Simulation summary

[r2SCAN+rVV10 and r2SCAN] Na4P2Se6 in Cmce, orthorhombic: centre of the most intense infrared absorption band = 456 cm^-1, intensity of the strongest IR band = 390 km/mol, ΣI_IR = 1854 km/mol, highest infrared-active longitudinal optical mode frequency = 475 cm^-1
[r2SCAN+rVV10 and PBEsol+U] nickel thiophosphate in C2/m, monoclinic: centre of the most intense infrared absorption band = 569 cm^-1, intensity of the strongest IR band = 385 km/mol, ΣI_IR = 1080 km/mol, highest infrared-active longitudinal optical mode frequency = 592 cm^-1
[r2SCAN+rVV10 and r2SCAN] BaCsPS4 in Pnma, orthorhombic: centre of the most intense infrared absorption band = 548 cm^-1, intensity of the strongest IR band = 485 km/mol, ΣI_IR = 1803 km/mol, highest infrared-active longitudinal optical mode frequency = 585 cm^-1
[r²SCAN] wolframite-type magnesium molybdate: centre of the most intense infrared absorption band = 582 cm^-1, intensity of the strongest IR band = 1600 km/mol, ΣI_IR = 6135 km/mol, highest infrared-active longitudinal optical mode frequency = 923 cm^-1
[r2SCAN+U and HSE06] MoCa2O4 in Pbca, orthorhombic: centre of the most intense infrared absorption band = 512 cm^-1, intensity of the strongest IR band = 1114 km/mol, ΣI_IR = 7286 km/mol, highest infrared-active longitudinal optical mode frequency = 720 cm^-1
[PBEsol+U] orthoferrite TbFeO3: centre of the most intense infrared absorption band = 309 cm^-1, intensity of the strongest IR band = 962 km/mol, ΣI_IR = 5198 km/mol, highest infrared-active longitudinal optical mode frequency = 618 cm^-1
[r²SCAN] La2C3N6 in C2/m, monoclinic: centre of the most intense infrared absorption band = 2063 cm^-1, intensity of the strongest IR band = 13078 km/mol, ΣI_IR = 17071 km/mol, highest infrared-active longitudinal optical mode frequency = 2223 cm^-1
[r2SCAN+rVV10 and r2SCAN] In7S10 in R32: centre of the most intense infrared absorption band = 263 cm^-1, intensity of the strongest IR band = 707 km/mol, ΣI_IR = 4899 km/mol, highest infrared-active longitudinal optical mode frequency = 377 cm^-1